According to r²SCAN+rVV10, the reaction Ga-O + HCl → Ga-Cl + H-O of one molecule with one Ga-O bond in vitreous Ga₂O₃ (one scissile bond of 2.03 Å picked for a low-energy TS, attacked Ga centre bearing 5 O, departing O bearing 4 Ga at 92°, 94° and 138° to the scissile bond) (remark: this method missed its lab check on reaction energies; a learned potential made the glass; other bonds change too; the search is unsure in glasses with a metal; the molecule splits at another bond first) has a ΔrG at 25 °C and gas partial pressures of 1 bar each of 0.42 eV, a ΔrG at 400 °C and gas partial pressures of 1 bar each of 1.03 eV and a ΔrG at 900 °C and gas partial pressures of 1 bar each of 1.83 eV.
At the r²SCAN+rVV10 level, the reaction Si-O + HBr → Si-Br + H-O of one molecule with one Si-O bond in vitreous MgSiO₃ (one reaction site chosen for a low transition state: 1.64 Å bond, attacked Si 4-fold coordinated by O, leaving O linked to 1 Si and 2 Mg, making angles of 116° and 134° with the bond) (remark: this method missed its lab check on reaction energies; a learned potential made the glass; other bonds change too; the search is unsure in glasses with a metal) shows a ΔrG at 25 °C and gas partial pressures of 1 bar each of 1.46 eV, a ΔrG at 400 °C and gas partial pressures of 1 bar each of 2.03 eV and a ΔrG at 900 °C and gas partial pressures of 1 bar each of 2.77 eV.
According to r²SCAN+rVV10, the reaction In-O + H2S → In-SH + H-O of one molecule with one In-O bond in vitreous InGaZnO₄ (for one 2.12 Å In–O linkage taken as typical, its attacked In having 5 bonds to O and its outgoing O bridging 4 In at 90°, 99° and 117° to the linkage) (remark: this method missed its lab check on reaction energies; a learned potential made the glass; other bonds change too; the search is unsure in glasses with a metal; the attacked bond doesn't fully break) has a ΔrG at 25 °C and gas partial pressures of 1 bar each of 3.14 eV, a ΔrG at 400 °C and gas partial pressures of 1 bar each of 3.81 eV and a ΔrG at 900 °C and gas partial pressures of 1 bar each of 4.65 eV.
At the r²SCAN+rVV10 level, the reaction B-N + CH3OH → B-OCH3 + H-N of one molecule with one B-N bond in amorphous SiBCN with 8% H (modelled as Si28B24N54C8H10) (at one 1.44 Å bond picked as typical, with the attacked B bonded to 2 N and 1 C, and the leaving N to 2 B and 1 Si at angles of 117° and 121° to the bond) (remark: this method missed its lab check on reaction energies; the glass is a bond-switching model; this glass's gap and easiest reactions may be those of defects; the attacked bond doesn't fully break; counted from a lower form of the glass) shows a ΔrG at 25 °C and gas partial pressures of 1 bar each of 0.71 eV, a ΔrG at 400 °C and gas partial pressures of 1 bar each of 1.44 eV and a ΔrG at 900 °C and gas partial pressures of 1 bar each of 2.37 eV.
At the r²SCAN+rVV10 level, the reaction Si-O + HF → Si-F + H-O of one molecule with one Si-O bond in amorphous CaMgSi2O6 (at one 1.62 Å bond picked for a low transition state, with the attacked Si bonded to 4 O, and the leaving O to 1 Si and 2 Mg at angles of 110° and 120° to the bond) (remark: this method missed its lab check on reaction energies; a learned potential made the glass; other bonds change too; the search is unsure in glasses with a metal; the attacked bond doesn't fully break) shows a ΔrG at 25 °C and gas partial pressures of 1 bar each of -0.26 eV, a ΔrG at 400 °C and gas partial pressures of 1 bar each of 0.32 eV and a ΔrG at 900 °C and gas partial pressures of 1 bar each of 1.08 eV.
At the r²SCAN+rVV10 level, the reaction Hf-O + CH3OH → Hf-OCH3 + H-O of one molecule with one Hf-O bond in vitreous HfSiO₄ (one representative bond of length 2.19 Å between the attacked Hf (bound to 7 O) and the departing O (bound to 1 Si and 2 Hf, at 87° and 136° to the bond)) (remark: this method missed its lab check on reaction energies; a learned potential made the glass; other bonds change too; the search is unsure in glasses with a metal; the attacked bond doesn't fully break) shows a ΔrG at 25 °C and gas partial pressures of 1 bar each of 0.84 eV, a ΔrG at 400 °C and gas partial pressures of 1 bar each of 1.59 eV and a ΔrG at 900 °C and gas partial pressures of 1 bar each of 2.56 eV.
According to r²SCAN+rVV10, the reaction Si-O + HBr → Si-Br + H-O of one molecule with one Si-O bond in amorphous Si4O5N2 (at one 1.64 Å bond picked for a low transition state and for a low product, with the attacked Si bonded to 3 O and 1 N, and the leaving O to 2 Si at an angle of 94° to the bond) (remark: this method missed its lab check on reaction energies; a learned potential made the glass) has a ΔrG at 25 °C and gas partial pressures of 1 bar each of 0.13 eV, a ΔrG at 400 °C and gas partial pressures of 1 bar each of 0.70 eV and a ΔrG at 900 °C and gas partial pressures of 1 bar each of 1.44 eV.
At the r²SCAN+rVV10 level, the reaction Hf-N + HCl → Hf-Cl + H-N of one molecule with one Hf-N bond in vitreous Hf₂Si₂O₅N₂ (at one 2.06 Å bond picked for a low product, with the attacked Hf bonded to 5 O and 1 N, and the leaving N to 1 Si and 2 Hf at angles of 100° and 120° to the bond) (remark: this method missed its lab check on reaction energies; a learned potential made the glass; other bonds change too; the search is unsure in glasses with a metal; the molecule falls apart with no barrier; the attacked bond doesn't fully break; counted from a lower form of the glass) shows a ΔrG at 25 °C and gas partial pressures of 1 bar each of -0.86 eV, a ΔrG at 400 °C and gas partial pressures of 1 bar each of -0.24 eV and a ΔrG at 900 °C and gas partial pressures of 1 bar each of 0.57 eV.